Q: What does scalar-relativistic r²SCAN give for an isolated pair of neutral Pd and Tl atoms (lowest electronic state found, spin-unrestricted)?
A: The Nα − Nβ at R = 1.6 Å is 1, the Nα − Nβ at R = 1.8 Å is 1, the Nα − Nβ at R = 2 Å is 1, the Nα − Nβ at R = 2.2 Å is 1 and the Nα − Nβ at R = 2.4 Å is 1.

Q: What does transition-state theory on r²SCAN+rVV10 give for the reaction Si-N + H2 → Si-H + H-N of one molecule with one Si-N bond in vitreous Si₂N₂O (for one typical Si–N bond of length 1.69 Å, Si bound to 1 O and 3 N, departing N bound to 3 Si, Si–N–Si angles of 90° and 156° to this bond) (remark: not checked against measurements; a learned potential made the glass; the attacked bond doesn't fully break; no tunnelling or back reaction)?
A: The common logarithm of the preexponential factor A in s⁻¹ (T = 900 °C, zero-point contribution included) is 12.2.

Task: estimate the ωB97X-D3(BJ) result for the metathesis reaction RhCl(CO)₂ + SiH₂I₂ → RhI(CO)₂ + SiH₂ClI in the gas phase.
Answer: ΔS_rxn at 298 K and 1 bar 4.0 J/(mol K) and ΔZPE_rxn 0.5 kJ/mol

Q: What does rev-vdW-DF2 give for surface decomposition of WO₂I* to WO₂* + I* on the Si termination of tetragonal-phase WSi₂(112)?
A: The tungsten-iodine distance in the activated complex (bond being broken) is 3.32 Å, the transition-state imaginary-mode wavenumber with immobile slab atoms, sign dropped is 27 cm^-1, the net Bader charge of the adsorbate at the transition state is -1.77 e and the zero-point vibrational energy correction to the forward reaction barrier is -0.01 eV.

Task: estimate the PBE0-D3(BJ)//ωB97X-D3(BJ) result for the reactant complex of the gas-phase oxidative addition Ru(dmbd)(CO)2 + H2O → RuH(dmbd)(OH)(CO)2 (singlet; dmbd: 2,3-dimethylbutadiene) (remark: not checked against measurements).
Answer: enthalpy change from the free reactants at 298 K -52.5 kJ/mol

Task: estimate the transition-state theory on optB88-vdW//r²SCAN+rVV10 result for the reaction [C11H19O2]* + RuO4 → [C11H19O2]O2RuO2* at a full inhibitor layer of 2,2,6,6-tetramethyl-3,5-heptanedione (enol) (bound by Hthd + NH2* → C11H19O2* + NH3; 1.7 per nm²) on amorphous Si₃N₄ with 4.3 NH₂ and 4.3 NH per 100 Å² of surface (cell footprint 1.16 nm², gas pressure set to 10 Pa) (remark: not checked against measurements; its edge-sharing tetrahedra may be unusually reactive; one patch of a glass that a learned potential made; the slab has a lower form; with estimated vibrations).
Answer: lg(k_rev/s⁻¹), T = 250 °C 3.6

Task: estimate the DFT-r2SCAN result for an O vacancy with added 2 H near the interface of orthorhombic Hf0.5Zr0.5O2(100) on amorphous SiO2 (0.7 Å into the orthorhombic Hf0.5Zr0.5O2 from interface 1) (remark: one site in one model; not checked against measurements).
Answer: binding energy (positive if bound) relative to 2 separate atoms of interstitial H 6.2 Å into the orthorhombic Hf0.5Zr0.5O2 (Fermi level at mid-gap of orthorhombic Hf0.5Zr0.5O2) 1.23 eV and binding energy (positive if bound) relative to 2 separate atoms of interstitial H 6.2 Å into the orthorhombic Hf0.5Zr0.5O2 (Fermi level at the CBM of orthorhombic Hf0.5Zr0.5O2) 0.81 eV

Q: What does r²SCAN+rVV10 give for the ligand transfer O* + Hacac → O-H* + acac*, which hands acac to a top Zn atom (originally bonded to 3 O) on bare wurtzite ZnO(10-10) (1.34 nm² cell)?
A: The new oxygen–zinc bond length in the product is 1.95 Å and the new hydrogen–oxygen bond length in the product is 0.99 Å.

Task: estimate the DFT-r2SCAN result for wurtzite GaN with Gd on 16.7% of the cation sites ((0001) film at +3% biaxial strain, one quasi-random Ga40Gd8N48 cell, lowest unconstrained path found for polarization reversal in 48 formula units) (remark: not checked against measurements).
Answer: ferroelectric switching barrier 71.9 meV per formula unit

Task: estimate the B3LYP-D4/C-PCM with no outer waters result for aqueous [Mo(H2PO4)(H2O)5]²⁺ (octahedral, quartet, ligand bound by 1 phosphoryl O, protonated at phosphoryl O ×2; ligand, in any protonation state: phosphate).
Answer: highest harmonic vibrational frequency 3790 cm^-1

Task: estimate the PBE0-D3(BJ)/SMD//B3LYP-D4 result for Si–Si bond scission by HF₂⁻ in water for the silicon model cluster SiH₂(OH)–SiH₃ (plus 3 explicit H2O, etchant conc. 1 M, proceeding associatively) (remark: this method missed its lab check).
Answer: ΔGPC relative to isolated reactants (T = 25 °C) -81.3 kJ/mol

Q: What does transition-state theory on RPBE//r²SCAN+rVV10 give for the reaction N-H* + N-AlCl2* → (N)2AlCl* + HCl (later ligand exchange; following N-H* + AlCl3 → N-AlCl2* + HCl; the grafted Al is bonded to one N and two NH2 of the surface) on AlN(10-10), with one NH2 on each top Al and one H on each top N (0.93 nm² cell) (remark: r2SCAN+rVV10 missed its lab check on barriers; may be largely strain; other bonds change too; the products lie above the transition state; the saddle may be that of another motion)?
A: The log10 of the rate coefficient for crossing the barrier, in s⁻¹, at 100 °C is -9.6, the log10 of the rate coefficient for crossing the barrier, in s⁻¹, at 200 °C is -4.7, the log10 of the rate coefficient for crossing the barrier, in s⁻¹, at 300 °C is -1.5 and the log10 of the rate coefficient for crossing the barrier, in s⁻¹, at 400 °C is 0.7.

Q: What does binary-encounter-Bethe (BEB) theory on Hartree-Fock orbitals with an ωB97M-V threshold give for gaseous GeMe2I2 (name: diiododimethylgermane) (remark: not checked against measurements)?
A: The total electron-impact ionization cross section at 70 eV is 19.1 Å², the total electron-impact ionization cross section at 100 eV is 17.7 Å², the total electron-impact ionization cross section at 200 eV is 13.1 Å², the total electron-impact ionization cross section at 500 eV is 7.31 Å² and the total electron-impact ionization cross section at 1000 eV is 4.34 Å².

Q: What does HSE06-D3(BJ)//r²SCAN+rVV10 give for the reaction Cl* + H* → HCl(g) (recombinative desorption) at neighbouring atoms of two dimers in one row (Si-Cl and Si-H) on Si(001)-(2×1) with all other surface sites capped by H (2.36 nm² slab cell) (remark: not checked against measurements)?
A: The net reaction energy to the desorbed, separated products is 3.15 eV.

Task: estimate the CCSD(T)//ωB97X-D3(BJ) result for gaseous tBu (name: tert-butyl radical) (remark: not checked against measurements).
Answer: vertical IP 7.18 eV

Task: estimate the r²SCAN+rVV10 result for the reaction Zn-O + HF → Zn-F + H-O of one molecule with one Zn-O bond in amorphous InGaZnO4 (at one 1.97 Å bond picked as typical, with the attacked Zn bonded to 5 O, and the leaving O to 1 Ga, 1 Zn and 1 In at angles of 99° and 126° to the bond) (remark: this method missed its lab check on reaction energies; a learned potential made the glass; other bonds change too; the search is unsure in glasses with a metal; the molecule falls apart with no barrier; the attacked bond doesn't fully break; includes a lasting rearrangement of the glass).
Answer: ΔrG at 25 °C and gas partial pressures of 1 bar each 0.32 eV, ΔrG at 400 °C and gas partial pressures of 1 bar each 0.91 eV and ΔrG at 900 °C and gas partial pressures of 1 bar each 1.68 eV

Task: estimate the RPBE//rev-vdW-DF2 result for the reaction O2* → 2 O* on Ir(111) precovered with 1.9 (MeCp) per nm² (1.61 nm² cell) (remark: any barrier to entering the layer is left out).
Answer: ETS relative to the gas-phase reactant -0.84 eV

Task: estimate the DD-PBE0 on HSE06 geometries result for the point defect Si_C in 4H-SiC [P6₃mc] (4H polytype, charge +1, spin 1/2, on the quasi-cubic site of C, about C1 symmetry, nucleus: Si with 3 C at 1.85 to 1.88 Å and 1 Si at 2.20 Å, 2.2 Å from the atom with the most spin) (remark: the isotropic part lacks core polarization).
Answer: isotropic HFCC of ²⁹Si 0.24 MHz and anisotropic part b of the silicon-29 hyperfine interaction (where A∥ = a + 2b) -13.6 MHz

Q: What does r²SCAN ΔSCF on r²SCAN+rVV10 geometries give for a C atom (bonded to O and 2 C, and to Si of the surface) of intact adsorbed hexafluoroacetylacetone (enol) on bare NiSi (010) substrate (Pnma axes, b < a, c) (adsorption density 0.89 nm⁻²) (remark: not checked against measurements; the thin slab distorts; the surface is metastable, as it has a lower form)?
A: The core-level C 1s binding-energy shift (relative to C bonded to O and 2 C in gaseous Hhfac, 1.31, 1.36 and 1.52 Å from its heavy neighbours, after adding the adsorbate-free surface's work function) is -3.08 eV, the initial-state part of the C 1s shift (relative to C bonded to O and 2 C in gaseous Hhfac, 1.31, 1.36 and 1.52 Å from its heavy neighbours, after adding the adsorbate-free surface's work function) is -0.37 eV and the final-state (screening) part of the C 1s shift (relative to C bonded to O and 2 C in gaseous Hhfac, 1.31, 1.36 and 1.52 Å from its heavy neighbours, after adding the adsorbate-free surface's work function) is -2.71 eV.

Q: What does DFT-r2SCAN give for the point defect Pb_Mg in cubic Mg1 O1 [Fm3̄m] (most stable geometry for each charge state) (remark: not checked against measurements)?
A: The ΔV_rel (q = +1, EF = EV) is 16.1 Å³ and the relaxation volume in charge state +1 with the Fermi level at the conduction band minimum is 25.9 Å³.

Task: estimate the B2GP-PLYP-D3(BJ)//ωB97X-D3(BJ) result for the gas-phase EI fragmentation CCl₂I + e⁻ → [CCl₂]⁺ + I + 2e⁻ (remark: not checked against measurements).
Answer: minimum energy thermochemically required for the reaction at 0 K 10.73 eV

Q: What does PBE0-D3(BJ) give for the gas-phase reaction Si(NMe2)3(NEtMe) → Si(NMe2)2(NEtMe) + NMe2?
A: The r(Si-N), leaving ligand, reactant geometry is 1.721 Å, the Wiberg-Mayer bond order to the leaving group (total) is 0.81, the k_rel (relaxed force constant) of the bond undergoing dissociation is 413 N/m, the q_Bader(LG), reactant (LG = leaving group) is -0.79 e and the vertical electronic dissociation energy (unrelaxed fragments) is 415 kJ/mol.

Q: What does PBE0-D3(BJ)//ωB97X-D3(BJ) give for the gas-phase DEA channel IrCl(PF₃) + e⁻ → IrCl⁻ + PF₃ (remark: not checked against measurements; a ground state's spin is unsure)?
A: The minimum energy thermochemically required for the reaction at 0 K is 0.71 eV.

Q: What does transition-state theory on ωB97M-V//r²SCAN+rVV10 give for HfCl4 adsorbed on a full inhibitor layer of butylphosphonic acid (bound by BuPO3H2 + OH* → PC4H10O3* + H2O; 3.4 per nm²) on amorphous MoO₃ surface bearing 4.1 OH groups per square nanometer, a model of the native oxide on Mo metal (lateral cell area: 1.46 nm²) (remark: not checked against measurements; a structure isn't fully relaxed; one patch of a glass that a learned potential made; with estimated vibrations)?
A: The activation energy for molecular desorption from the Arrhenius equation at 250 °C is 1.64 eV, the log10 of the rate coefficient for molecular desorption in s⁻¹ at 150 °C is -1.8, the log10 of the rate coefficient for molecular desorption in s⁻¹ at 250 °C is 2.0 and the log10 of the rate coefficient for molecular desorption in s⁻¹ at 350 °C is 4.5.

Task: estimate the r²SCAN-D4//ωB97X-D3(BJ) result for the gas-phase dissociative ionization e⁻ + Mn(CO)5 → Mn(CO)4 + CO⁺ + 2 e⁻ (remark: not checked against measurements; the double hybrid and the other functionals disagree; a ground state's spin is unsure).
Answer: minimum energy thermochemically required for the reaction at 0 K 15.88 eV

Q: What does a collision-limit estimate on ωB97M-V//PBE0-D3(BJ) with Lindemann falloff give for the gas-phase reaction Sc(N(CH3)2)3 → Sc(N(CH3)2)2 + N(CH3)2 (remark: not checked against measurements)?
A: The log10 of the upper-bound rate coefficient in s⁻¹ (300 °C, 100 Pa N₂ buffer gas) is -13.4.

Task: estimate the transition-state theory on r²SCAN-D4//PBE0-D3(BJ) result for the gas-phase reaction SnH3(CF3) → SnH2 + CHF3 (remark: not checked against measurements).
Answer: log10 of the high-pressure-limit rate constant in s⁻¹ at 200 °C -8.8, log10 of the high-pressure-limit rate constant in s⁻¹ at 300 °C -4.8 and log10 of the high-pressure-limit rate constant in s⁻¹ at 400 °C -2.1

Task: estimate the transition-state theory on rev-vdW-DF2//r²SCAN+rVV10 result for benzaldehyde adsorbed on amorphous SiO₂ with 4.1 OH/nm² (cell footprint 1.45 nm², gas pressure set to 10 Pa) (remark: not checked against measurements; one patch of a glass that a learned potential made; the slab has a lower form).
Answer: base-10 logarithm of the equilibrium fractional coverage of the intact adsorbate at 250 °C, without reactions -3.0

Task: estimate the transition-state theory on r²SCAN+rVV10 result for RuO4 adsorbed on a full inhibitor layer of 2,2,6,6-tetramethyl-3,5-heptanedione (enol) (bound by Hthd → C11H19O2* + ½ H2; 1.3 per nm²) on clean (111) facet of Cu (cell footprint 1.48 nm², gas pressure set to 10 Pa) (remark: not checked against measurements; the inhibitors move aside, over an unknown barrier; with estimated vibrations).
Answer: base-10 logarithm of the equilibrium fractional coverage of the intact adsorbate at 250 °C, without reactions 0.0

Q: What does ωB97X-D3(BJ) give for gaseous Pt(PF3)4⁻ (doublet, anion of: tetrakis(trifluorophosphine)platinum)?
A: The ZPVE is 1.078 eV.

Task: estimate the DFT-r2SCAN result for Ru at the Σ11 (332)[11̄0] symmetric tilt grain boundary in bcc Mo (Mo-site substitution, d = 1.9 Å from the GB plane, GB area per solute 0.93 nm²) (remark: this method missed its lab check).
Answer: dopant or impurity segregation energy, bulk Mo substitutional site as zero (negative if trapped) -1.00 eV

Task: estimate the TASK on r²SCAN geometries result for 4H-SiC (P63mc) with N on 1.56% of the Si sites (7.6×10²⁰ cm⁻³) (periodic array of neutral dopants, site beside 4 C (quasi-cubic), at the undoped r2SCAN lattice, site symmetry m, no spin-orbit coupling) (remark: not checked against measurements; another form is close in energy, and other methods may prefer it).
Answer: change in energy on doping of the lowest component of the split majority-spin conduction band edge -0.139 eV, spectral weight of the lowest level arising from conduction-band-edge splitting in the majority-spin channel 21 %, shift of the second-lowest majority-spin component of the split CBM relative to the undoped CBM 0.043 eV, spectral weight of the second-lowest level into which the conduction band edge splits (majority spin) 64 %, shift on doping of the third-lowest level into which the conduction band edge splits (majority spin) 0.177 eV and spectral weight of the third-lowest level into which the conduction band edge splits (majority spin) 8 %